Calculated properties

Task: estimate the RPBE on rescaled rev-vdW-DF2 geometries result for Rh in place of one Si atom 3.1 Å below the Ni-terminated δ-Ni2Si(100) surface (axes b < a < c) (remark: the same calculation in rev-vdW-DF2 missed its lab check on pure metals; the clean slab may be magnetic; a whole plane shifted sideways, so it may depend on the slab's size).
Answer: substitution energy E_sub (Rh on the Si site, elemental solid reference states) 2.25 eV

Q: What does PBEsol on r2SCAN geometries give for Ta-site In in amorphous Ta50C25N25 (mean over sites) (remark: not checked against measurements; a learned potential made the glass)?
A: The substitution energy relative to bulk In and bulk Ta is 3.27 eV.

Q: What does RPBE on rescaled rev-vdW-DF2 geometries give for Hf_Si in ScSi(010) (Sc-terminated, site depth 5.4 Å) (axes c < a < b) (remark: the same calculation in rev-vdW-DF2 missed its lab check on pure metals; run without spin, though it may be magnetic)?
A: The substitution energy E_sub (Hf on the Si site, elemental solid reference states) is 3.67 eV.

Task: estimate the r2SCAN+rVV10 on rescaled rev-vdW-DF2 geometries result for indium incorporated at one Al lattice site 2.9 Å beneath the NiAl(100) surface (Al-terminated) (remark: the same calculation in rev-vdW-DF2 missed its lab check on pure metals; the clean slab may be magnetic).
Answer: substitutional impurity formation energy (μ_In set by gaseous InH3 minus 3/2 H2, μ_Al by bulk solid Al) -0.58 eV

Task: estimate the rev-vdW-DF2 result for Pt in place of one Si atom 0.7 Å below the Si/Ti-terminated TiSi(210) surface (axes b < c < a) (remark: this method missed its lab check on pure metals).
Answer: substitution energy E_sub (Pt on the Si site, elemental solid reference states) 0.14 eV and segregation energy E_seg with respect to the same type of site at a depth of 5.0 Å (negative if this site is favoured) -0.33 eV

Task: estimate the PBEsol on r2SCAN geometries result for Nb-site P in amorphous NbN (mean over sites) (remark: not checked against measurements; a learned potential made the glass).
Answer: substitution energy relative to bulk P and bulk Nb 2.87 eV

Task: estimate the r2SCAN+rVV10 on rescaled rev-vdW-DF2 geometries result for Pt-for-Ti substitution at one site 2.2 Å below the TiN(100) surface (remark: the same calculation in rev-vdW-DF2 missed its lab check on pure metals; run without spin, though it may be magnetic).
Answer: substitution energy E_sub (Pt on the Ti site, elemental solid reference states) 6.57 eV and segregation energy E_seg with respect to the same type of site at a depth of 4.2 Å (negative if this site is favoured) -1.10 eV

Task: estimate the BEEF-vdW on rescaled rev-vdW-DF2 geometries result for Rh in place of one Si atom 1.9 Å below the Si-terminated TaSi2(10-12) surface (remark: the same calculation in rev-vdW-DF2 missed its lab check on pure metals).
Answer: substitution energy E_sub (Rh on the Si site, elemental solid reference states) 0.75 eV and segregation energy E_seg with respect to the same type of site at a depth of 4.2 Å (negative if this site is favoured) -0.42 eV

Q: What does RPBE on r2SCAN geometries give for W-site Sn in amorphous W50Si20N30 (mean over sites) (remark: not checked against measurements; a learned potential made the glass; the glass settled further at some sites)?
A: The substitution energy relative to bulk Sn and bulk W is 2.08 eV.

Q: What does BEEF-vdW on rescaled rev-vdW-DF2 geometries give for rhodium incorporated at one Si lattice site 1.9 Å beneath the PtSi(011) surface (Si-terminated) (axes b < a < c) (remark: the same calculation in rev-vdW-DF2 missed its lab check on pure metals)?
A: The substitution energy E_sub (Rh on the Si site, elemental solid reference states) is 1.29 eV and the segregation energy E_seg with respect to the same type of site at a depth of 5.1 Å (negative if this site is favoured) is -0.13 eV.

Task: estimate the r2SCAN+rVV10 on rescaled rev-vdW-DF2 geometries result for the Pd_Si defect in the topmost plane of the Si-terminated (10-12) surface of NbSi2 (remark: the same calculation in rev-vdW-DF2 missed its lab check on pure metals; metastable, as the impurity lies lower away from the site).
Answer: substitution energy E_sub (Pd on the Si site, elemental solid reference states) 1.15 eV and segregation energy E_seg with respect to the same type of site at a depth of 4.1 Å (negative if this site is favoured) -0.41 eV

Q: What does PBEsol on r2SCAN geometries give for Ge on Ru's site in amorphous Ru72B28 (mean over sites) (remark: not checked against measurements; a learned potential made the glass)?
A: The substitution energy relative to bulk Ge and bulk Ru is -0.06 eV.

Q: What does rev-vdW-DF2 give for Br at one Si site 5.1 Å deep in the Si-terminated C49-TiSi2(021) slab (axes a < c < b) (remark: this method missed its lab check on pure metals; the real surface would probably be partly covered by its own adatoms)?
A: The formation energy of substitutional Br on the Si site relative to HBr(g) − 1/2 H2(g) and Si(s) is 2.58 eV.

Task: estimate the rev-vdW-DF2 result for Ir substituting for one Ru atom 0.8 Å beneath the stepped Ru(10-15) surface (remark: this method missed its lab check on pure metals).
Answer: substitution energy E_sub (Ir on the Ru site, elemental solid reference states) -0.29 eV and segregation energy E_seg with respect to the same type of site at a depth of 3.9 Å (negative if this site is favoured) -0.09 eV

Q: What does RPBE on rescaled rev-vdW-DF2 geometries give for In at one N site 2.4 Å deep in the N-terminated ε-TaN(10-11) slab (remark: the same calculation in rev-vdW-DF2 missed its lab check on pure metals; metastable, as a structure with a displaced host atom lies over 1 eV lower)?
A: The substitution energy of In for N, In from gaseous InH3 minus 3/2 H2, N returned to gaseous NH3 minus 3/2 H2 is 7.51 eV.

Task: estimate the BEEF-vdW on rescaled rev-vdW-DF2 geometries result for Ir in place of one Mo atom 4.0 Å below the stepped Mo(321) surface (remark: the same calculation in rev-vdW-DF2 missed its lab check on pure metals).
Answer: substitution energy E_sub (Ir on the Mo site, elemental solid reference states) 0.25 eV

Task: estimate the BEEF-vdW on rescaled rev-vdW-DF2 geometries result for substitutional Hf at a lattice site 5.2 Å below the ferromagnetic Ni(100) surface (remark: the same calculation in rev-vdW-DF2 missed its lab check on pure metals).
Answer: Hf_Ni defect formation energy (μ_Hf from solid Hf, μ_Ni from ferromagnetic bulk Ni) -1.21 eV

Task: estimate the RPBE on rescaled rev-vdW-DF2 geometries result for a single rhodium solute atom on a substitutional site 4.1 Å below the (111) surface of copper (remark: the same calculation in rev-vdW-DF2 missed its lab check on pure metals).
Answer: substitution energy E_sub (Rh on the Cu site, elemental solid reference states) -0.11 eV

Q: What does RPBE on rescaled rev-vdW-DF2 geometries give for Sn substituted for one Si atom in the top plane of the Si-terminated hexagonal MoSi2(10-11) surface (remark: the same calculation in rev-vdW-DF2 missed its lab check on pure metals)?
A: The substitutional energy of Sn at the Si site (reference states: crystalline α-Sn and Si) is -0.36 eV and the segregation energy E_seg with respect to the same type of site at a depth of 4.5 Å (negative if this site is favoured) is -2.52 eV.

Q: What does r2SCAN+rVV10 on rescaled rev-vdW-DF2 geometries give for Si/Ti-terminated Ti5Si3(0001) with one Si atom 5.1 Å below the surface replaced by H (H sits at the side of the vacancy, whose formation is included) (remark: the same calculation in rev-vdW-DF2 missed its lab check on pure metals; the slab may have a lower magnetic state)?
A: The substitution energy of H for Si, H from gaseous ½ H2, Si returned to solid Si is 3.12 eV.

Task: estimate the BEEF-vdW on rescaled rev-vdW-DF2 geometries result for the Rh_Si defect 1.6 Å beneath the Ni/Si-terminated (010) surface of NiSi (axes b < a < c) (remark: the same calculation in rev-vdW-DF2 missed its lab check on pure metals; a host atom moved far off its site).
Answer: substitution energy E_sub (Rh on the Si site, elemental solid reference states) 0.39 eV and segregation energy E_seg with respect to the same type of site at a depth of 5.0 Å (negative if this site is favoured) -1.33 eV

Q: What does RPBE on r2SCAN geometries give for Ti-site Au in amorphous Ti35Al15N50 (mean over sites) (remark: not checked against measurements; a learned potential made the glass)?
A: The substitution energy relative to bulk Au and bulk Ti is 3.59 eV.

Q: What does r2SCAN meta-GGA give for Nb-site Zn in amorphous NbN (mean over sites) (remark: not checked against measurements; a learned potential made the glass)?
A: The substitution energy relative to bulk Zn and bulk Nb is 2.30 eV.

Task: estimate the rev-vdW-DF2 result for Ir in place of one Si atom 4.4 Å below the Si-terminated tetragonal WSi2(112) surface (remark: this method missed its lab check on pure metals).
Answer: substitution energy E_sub (Ir on the Si site, elemental solid reference states) 2.29 eV

Task: estimate the rev-vdW-DF2 result for the (111) face of aluminum with one zirconium atom incorporated substitutionally in its first atomic layer (remark: this method missed its lab check on pure metals).
Answer: substitution energy E_sub (Zr on the Al site, elemental solid reference states) -0.84 eV and segregation energy E_seg with respect to the same type of site at a depth of 4.7 Å (negative if this site is favoured) 0.55 eV

Q: What does r2SCAN meta-GGA give for Cu-site Y in amorphous Cu50Ta50 (mean over sites) (remark: not checked against measurements; a learned potential made the glass; only 2 sites gave a value)?
A: The substitution energy relative to bulk Y and bulk Cu is 1.60 eV.

Q: What does BEEF-vdW on rescaled rev-vdW-DF2 geometries give for scandium substituted for one silicon atom 2.6 Å beneath the silicon-terminated (011) surface of RhSi with the MnP-type structure (axes b < a < c) (remark: the same calculation in rev-vdW-DF2 missed its lab check on pure metals)?
A: The substitution energy E_sub (Sc on the Si site, elemental solid reference states) is 0.08 eV and the segregation energy E_seg with respect to the same type of site at a depth of 4.2 Å (negative if this site is favoured) is -0.85 eV.

Q: What does RPBE on rescaled rev-vdW-DF2 geometries give for substitutional Pd at the Al site 2.7 Å below the Al-terminated γ-TiAl(110) surface (indices of the four-atom cell) (remark: the same calculation in rev-vdW-DF2 missed its lab check on pure metals)?
A: The substitution energy E_sub (Pd on the Al site, elemental solid reference states) is -0.42 eV and the segregation energy E_seg with respect to the same type of site at a depth of 5.5 Å (negative if this site is favoured) is -0.10 eV.